{"compound": "α-cristobalite SiO₂(101) surface with 4.9 single silanol groups per nm²", "system": "band of the O-H stretch of hydrogen-bonded OH bonded to Si (the higher in wavenumber of 2 such; one mode per cell) at the reacting site before the step In-O-H* + HfCl4 → In-O-HfCl3* + HCl (earlier: InMe3 binds at O-H and loses Me as CH4, then H2O replaces the grafted group's Me with OH, releasing CH4 (twice)), in-plane cell area of 1.6 nm²", "method": "r2SCAN+rVV10", "remark": "not checked against measurements", "infrared band strength per cell for out-of-plane polarisation [km/mol]": 300}
{"compound": "otherwise H-covered Si(110)", "system": "band of the antisymmetric deformation of GeH3 bonded to Si (mixed with the antisymmetric deformation of GeH3 bonded to Ge; 2 modes per cell) at the reacting site after the step Ge2H6(g) → GeH3* + GeH3* (at two bonded surface atoms (bare Si and bare Ge)), 1.3 nm² cell", "method": "r2SCAN+rVV10", "remark": "not checked against measurements; the product may have lower forms", "infrared band strength per cell for out-of-plane polarisation [km/mol]": 3.3}